Computed values

1. GeO8Si3 in C2/m, #12, (100) plane strained biaxially by +1.5%: DFT (PBEsol) longest distance from Si to its first shell of neighbours 1.847 Å, strain normal to the (100) plane -1.389 %